First-principles data

Q: What does TDDFT on the F centre (PBE0, in an embedded cluster) give for Rb2K2OBr2 (#139)?
A: The mean F-center absorption energy (TDDFT) is 1.98 eV, the F-centre excitation energy (lowest band component, TD-DFT) is 1.86 eV and the energy splitting ΔE of the F center's optical absorption band in TDDFT is 0.37 eV.

Task: estimate the TDDFT on the F centre (PBE0, in an embedded cluster) result for Sr3CaO4 (#221).
Answer: mean F-center absorption energy (TDDFT) 3.24 eV, F-centre excitation energy (lowest band component, TD-DFT) 3.24 eV and energy splitting ΔE of the F center's optical absorption band in TDDFT 0.00 eV